formula  system  functional  remark  segregation energy relative to a substitutional site in bulk Si (negative = favorable segregation) [eV]
Au substituting for Si at the Σ13 (510)[001] symmetric tilt grain boundary in diamond-cubic Si  substituting for Si 2.8 Å from the boundary plane, charge 0, one solute atom per 1.51 nm²  r2SCAN  not checked against measurements  -0.45